First-principles data

formula & space group & theory & result \\
\hline
V$_5$W$_2$Cr & I4/mmm & r²SCAN & ω$_p$ 6.11 eV; rms band velocity at the Fermi level 4.31 ×10⁵ m/s; ρ$_{0λ}$ product 6.15 ×10⁻¹⁶ Ω m²; smallest principal plasma frequency 6.08 eV; largest principal plasma frequency 6.13 eV; resistivity–mean free path product along the best axis 6.14 ×10⁻¹⁶ Ω m² \\
La$_5$PSe$_4$ & I4/mmm & r2SCAN+rVV10 & ω$_p$ 4.49 eV; rms band velocity at the Fermi level 6.59 ×10⁵ m/s; ρ$_{0λ}$ product 16.7 ×10⁻¹⁶ Ω m²; smallest principal plasma frequency 3.94 eV; largest principal plasma frequency 4.75 eV; resistivity–mean free path product along the best axis 15.0 ×10⁻¹⁶ Ω m² \\
Mn2NiCuN & P4/mmm & r²SCAN & ω$_p$ 3.26 eV; rms band velocity at the Fermi level 3.68 ×10⁵ m/s; ρ$_{0λ}$ product 17.9 ×10⁻¹⁶ Ω m²; smallest principal plasma frequency 1.35 eV; largest principal plasma frequency 3.88 eV; resistivity–mean free path product along the best axis 12.8 ×10⁻¹⁶ Ω m² \\
Sc4IrAl3 & Pmmm & r²SCAN & ω$_p$ 2.94 eV; rms band velocity at the Fermi level 4.63 ×10⁵ m/s; ρ$_{0λ}$ product 27.6 ×10⁻¹⁶ Ω m²; smallest principal plasma frequency 1.92 eV; largest principal plasma frequency 4.05 eV; resistivity–mean free path product along the best axis 15.7 ×10⁻¹⁶ Ω m² \\
Sr$_2$Pt$_4$Ga$_3$P & P$\bar{4}$m2 & r²SCAN & ω$_p$ 4.39 eV; rms band velocity at the Fermi level 5.97 ×10⁵ m/s; ρ$_{0λ}$ product 16.5 ×10⁻¹⁶ Ω m²; smallest principal plasma frequency 2.62 eV; largest principal plasma frequency 5.04 eV; resistivity–mean free path product along the best axis 12.7 ×10⁻¹⁶ Ω m² \\
YSc2AlO & P4/mmm & r²SCAN & ω$_p$ 3.81 eV; rms band velocity at the Fermi level 3.69 ×10⁵ m/s; ρ$_{0λ}$ product 12.8 ×10⁻¹⁶ Ω m²; smallest principal plasma frequency 3.77 eV; largest principal plasma frequency 3.89 eV; resistivity–mean free path product along the best axis 12.6 ×10⁻¹⁶ Ω m² \\
BaPdAgGe2 & I-4m2 & r²SCAN & ω$_p$ 4.85 eV; rms band velocity at the Fermi level 6.51 ×10⁵ m/s; ρ$_{0λ}$ product 14.6 ×10⁻¹⁶ Ω m²; smallest principal plasma frequency 4.38 eV; largest principal plasma frequency 5.67 eV; resistivity–mean free path product along the best axis 11.9 ×10⁻¹⁶ Ω m² \\
Ca6Pd2Al & Immm & r²SCAN & ω$_p$ 2.34 eV; rms band velocity at the Fermi level 3.30 ×10⁵ m/s; ρ$_{0λ}$ product 33.2 ×10⁻¹⁶ Ω m²; smallest principal plasma frequency 1.68 eV; largest principal plasma frequency 2.92 eV; resistivity–mean free path product along the best axis 22.8 ×10⁻¹⁶ Ω m² \\
FeRh$_6$Al$_5$ & Cmmm & r²SCAN & ω$_p$ 2.49 eV; rms band velocity at the Fermi level 3.47 ×10⁵ m/s; ρ$_{0λ}$ product 31.9 ×10⁻¹⁶ Ω m²; smallest principal plasma frequency 2.02 eV; largest principal plasma frequency 2.86 eV; resistivity–mean free path product along the best axis 27.3 ×10⁻¹⁶ Ω m² \\
Y$_6$Zn$_2$In & Immm & r²SCAN & ω$_p$ 1.56 eV; rms band velocity at the Fermi level 1.81 ×10⁵ m/s; ρ$_{0λ}$ product 39.5 ×10⁻¹⁶ Ω m²; smallest principal plasma frequency 1.22 eV; largest principal plasma frequency 1.71 eV; resistivity–mean free path product along the best axis 32.0 ×10⁻¹⁶ Ω m² \\
RhPdSn2 & Pmc21 & r²SCAN & ω$_p$ 3.97 eV; rms band velocity at the Fermi level 6.09 ×10⁵ m/s; ρ$_{0λ}$ product 21.5 ×10⁻¹⁶ Ω m²; smallest principal plasma frequency 3.07 eV; largest principal plasma frequency 5.24 eV; resistivity–mean free path product along the best axis 13.4 ×10⁻¹⁶ Ω m² \\
MoPd4Pt & P2/m & r²SCAN & ω$_p$ 5.19 eV; rms band velocity at the Fermi level 4.13 ×10⁵ m/s; ρ$_{0λ}$ product 8.46 ×10⁻¹⁶ Ω m²; smallest principal plasma frequency 3.22 eV; largest principal plasma frequency 6.58 eV; resistivity–mean free path product along the best axis 5.36 ×10⁻¹⁶ Ω m² \\
La$_2$Ni$_4$GeAs$_3$ & P$\bar{4}$m2 & r²SCAN & ω$_p$ 3.67 eV; rms band velocity at the Fermi level 4.04 ×10⁵ m/s; ρ$_{0λ}$ product 15.7 ×10⁻¹⁶ Ω m²; smallest principal plasma frequency 2.72 eV; largest principal plasma frequency 4.06 eV; resistivity–mean free path product along the best axis 12.9 ×10⁻¹⁶ Ω m² \\
LaRh$_4$Bi & F$\bar{4}$3m & r²SCAN & ω$_p$ 3.60 eV; rms band velocity at the Fermi level 4.34 ×10⁵ m/s; ρ$_{0λ}$ product 17.3 ×10⁻¹⁶ Ω m² \\
L12 LaPd$_3$ & Pm$\bar{3}$m & r²SCAN & ω$_p$ 4.64 eV; rms band velocity at the Fermi level 8.16 ×10⁵ m/s; ρ$_{0λ}$ product 18.9 ×10⁻¹⁶ Ω m² \\
La$_2$GeSb & Cmcm & r2SCAN+rVV10 & ω$_p$ 2.33 eV; rms band velocity at the Fermi level 3.63 ×10⁵ m/s; ρ$_{0λ}$ product 34.6 ×10⁻¹⁶ Ω m²; smallest principal plasma frequency 1.89 eV; largest principal plasma frequency 2.96 eV; resistivity–mean free path product along the best axis 20.6 ×10⁻¹⁶ Ω m² \\